Calculated properties

- InNZr2(11-20) surface (R-3m, No. 166), 6.5 Å thick layer: r2SCAN+SOC E_vac − E_F 3.21 eV
- Ag2GaSiSr(100) surface (I4mm, No. 107), 6.7 Å thick layer: PBEsol E_vac − E_F 3.82 eV
- CaNb2O6Sr(100) surface (I-42m, No. 121), 11.2 Å thick layer: PBEsol E_vac − E_F 2.71 eV
- C3Hf2Ta2(001) surface (C2/m, No. 12), 15.9 Å thick layer: r2SCAN+SOC E_vac − E_F 3.89 eV
- Ba2O6ReSr(010) surface (C2/m, No. 12), 8.9 Å thick layer: HSE06 E_vac − E_F 2.53 eV
- BaMg2Si2(100) surface (I4/mmm, No. 139), 6.9 Å thick layer: HSE06 E_vac − E_F 3.47 eV
- RuVW(100) surface (P4/nmm, No. 129), 6.1 Å thick layer: PBEsol E_vac − E_F 4.18 eV
- InRh5Ta4(110) surface (P4/mmm, No. 123), 8.1 Å thick layer: r2SCAN+rVV10+SOC E_vac − E_F 4.61 eV
- CHf6Sn(11-20) surface (R-3, No. 148), 12.7 Å thick layer: MS0 E_vac − E_F 3.57 eV
- GaNTi6(11-20) surface (R-3, No. 148), 11.5 Å thick layer: r2SCAN E_vac − E_F 3.71 eV
- LaSnZr2(001) surface (Cmcm, No. 63), 4.4 Å thick layer: AM05 E_vac − E_F 2.56 eV
- IrPt, thin (001)-oriented layer, approximately 8 Å thick: HISS E_vac − E_F 5.85 eV
- C5TiZr4(001) surface (I4/mmm, No. 139), 11.5 Å thick layer: r2SCAN+SOC E_vac − E_F 4.08 eV
- OsSi3Th(100) surface (I4mm, No. 107), 12.6 Å thick layer: PBEsol E_vac − E_F 4.21 eV
- B2CRh2Y, thin (100)-oriented layer, approx. thickness 8 Å, Ir instead of the outermost Rh: HSE06 (remark: doubtful) E_vac − E_F 4.50 eV
- PdTa4(010) surface (Fmmm, No. 69), 4.5 Å thick layer: HSE06 E_vac − E_F 4.55 eV